Computed values

NbSn2S6 (P-3m1), As substituting for S (site 3 of 3), 1 in 24 by PBE+D3(BJ) -> energy of substitution 1.56 eV
Nb2VCN2 (I4/mmm), (110) surface, 6.5 Å film by r²SCAN -> surface energy per unit area 1.52 J/m²
ordered Sn0.25Ge0.125Si0.625 (Cm) by SevenNet-0 (machine-learned potential) -> average volume per atom 23.9 Å³/atom
FeB-type titanium monosilicide (Pnma), (100) slab, t_film = 13.1 Å by PBE -> density of states within about 0.2 eV of the Fermi energy 0.557 states/eV per atom